When a film, in (110) orientation, of ScRbCs2F6 (~13 Å thick, indexed on the ordered crystal's axes) is calculated with HISS+SOC, the theoretical minimum direct band gap is 8.316 eV.

When a neutral selenium monovacancy (next to 6 Zr) in TiZrCSe in P-6m2 (32-atom host supercell) is calculated with PBEsol, the electronic density of states near the Fermi level (within about 0.4 eV) is 0.340 states/eV per atom.

We ran r2SCAN on Ga3Pt4Sr2As in C222 and found that its a-axis length is 6.021 Å, its lattice parameter b is 6.651 Å and its unit-cell edge length c is 9.889 Å.

When ordered Mg0.25Cd0.5Zn0.25S in P-42m is calculated with HSE06, the volume is 23 Å³ per atom.

We ran SCAN+rVV10 on ordered Rb2AlIn0.5Ga1.5 in Cm (remark: doubtful: it includes the strain energy of another functional's geometry) and found that its formation energy per atom is -0.2 eV atom⁻¹.

We ran PET-OMat-S (machine-learned potential) on Zn2PdNi11Mo2 in I4/mmm and found that its formation energy per atom is -0.1 eV atom⁻¹.

When the W2V (001) surface in I4/mmm (9.2 Å thin film) is calculated with r²SCAN+rVV10+SOC, the electronic density of states near the Fermi level (within about 0.2 eV) is 1.188 states/eV per atom.

We ran PBEsol on the (110) surface of Rb2KOCl in Cmcm (15.8 Å film) and found that its valence band maximum below the vacuum level is 2.0 eV.

We ran r2SCAN on Y4SnSbS2 in P2/m and found that its bulk modulus B_0 is 71 GPa.

When the InCuS2 (010) surface in Pna21 (7.7 Å thin film) is calculated with PET-OMat-S (machine-learned potential), the γ_surf is 0.4 J m-2.

When a neutral C vacancy (next to 3 Si and 1 Sn) in SnSi3C2Ge2 in P3m1 (32-atom cell) is calculated with PBEsol, the electronic density of states near the Fermi level (within about 0.4 eV) is 0.189 states/eV per atom.

We ran HLE17 on the (100) surface of FrLiPo in P4/nmm (15.4 Å film) and found that its EA is 2.3 eV.

We ran PBEsol+DMFT on nitrogen-site carbon (next to 4 Nb, 1 Ti and 1 Zr) in NbTiZr2N4 in P4mm (1 of 16 replaced) and found that its largest paramagnetic-state d-shell local moment at long times is 0.166 μ_B and its maximum short-time (τ = 0) d-shell moment is 1.615 μ_B.

We ran PBEsol on ZrSe in P63/mmc and found that its volume is 19 Å³ per atom.

We ran PBEsol on Cr4Fe in C2/m and found that its electronic density of states near the Fermi level (within about 0.2 eV) is 0.939 states/eV per atom, its DOS spin polarization near E_F is 15.32 %, its isotropic shear modulus μ (Hill approximation) is 126.0 GPa, its polycrystalline Young's modulus (Hill) is 326.4 GPa, its maximum local spin moment is 1.605 μ_B and its Poisson's ratio from the Hill-averaged bulk and shear moduli is 0.295.

When the (0001) surface of Fe4CoAl2 in R-3m (11.5 Å film) is calculated with vdW-DF2, the γ_surf is 2.2 J m-2.

We ran PBEsol on a neutral magnesium monovacancy (site 1 of 2) in CuPt5Mg4 in P4/mmm (40-atom supercell, referenced to the pure elements) and found that its E_f is 2.9 eV.

When H6Cu3NiO6Cl2 in R-3m is calculated with rMS-RPBEl, the maximum local spin moment is 1.670 μ_B.

When Ga6PSb4As in C2 is calculated with PBEsol, the isotropic shear modulus μ (Hill approximation) is 35.19 GPa, the polycrystalline Young's modulus (Hill) is 87.77 GPa, the highest Gamma-point phonon wavenumber of the calculated cell is 340.6 cm-1, the energy of mixing ΔE_mix (reference states: Ga6PAs5 and Ga6PSb5, both in space group C2) is 7.665 meV atom⁻¹, the Poisson's ratio from the Hill-averaged bulk and shear moduli is 0.247 and the empirically estimated Vickers hardness is 5.314 GPa.

When NbSe2Cl2 in P-1 is calculated with HSE06+D3, the theoretical band gap E_g is 2.0 eV.

When CoRhTe2Br2 in Pm is calculated with HISS (remark: doubtful: it includes the strain energy of another functional's geometry), the energy of mixing ΔE_mix (reference states: CoTeBr and RhTeBr, both in space group R3m) is 3.485 meV atom⁻¹.

When Zr substituting for La in LaBiTe in Pnma (1 in 8) is calculated with r2SCAN, the theoretical largest energy gap near the Fermi level is 0.269 eV and the theoretical E_LUMO − E_HOMO is 0.000 eV.

We ran MEAM (force field) on the Pt3V (0001) surface in P63/mmc (4.5 Å thin film) and found that its γ_surf is 1.9 J m-2.

When the Li2O (101) surface in P42/mnm (12.4 Å thin film) is calculated with r2SCAN, the valence band maximum below the vacuum level is 4.1 eV.